compound	space group	method	lowest zone-center optical phonon frequency (negative if imaginary) [1/cm]	directionally averaged lattice thermal conductivity κL at room temperature [W m⁻¹ K⁻¹]	phonon thermal conductivity κph in the plane normal to c at room temperature [W m⁻¹ K⁻¹]	isotopically pure lattice thermal conductivity κ_pure at room temperature, averaged over x, y and z [W m⁻¹ K⁻¹]
MgZn4S5	I-4m2	r2SCAN	64.03	17.45	19.70	18.28